[PET-OMat-S (machine-learned potential)] hexagonal ErTlS₂ (space group No. 194): elastic constant C44 = 19.72 GPa, Poisson's ratio (Hill average) = 0.278, longitudinal speed of sound in a polycrystal = 3.358 km/s, transverse speed of sound in a polycrystal = 1.861 km/s, elastic Debye temperature = 208.4 K